Computed values

Compound	Space group	Case	Functional	Remark	Substitution energy E_sub [eV]
Ba₅V₅O₁₄	P3̄m1	titanium-for-vanadium substitution (Ti_V) (site 2 of 3), substitution level 1/5	DFT-LDA	doubtful: it includes the strain energy of another functional's geometry	-1.7